DFT results

| crystal | space group | theory | result |
|---|---|---|---|
| Ba2NiRuTe6 | P2_1/c, monoclinic | r²SCAN | largest atomic magnetic moment 1.05 μB; saturation magnetic polarisation J_s 0.00 T |
| LaBiSnS5 | Pnnm, orthorhombic | r2SCAN+rVV10 | net magnetic moment μ 0.00 μB/atom |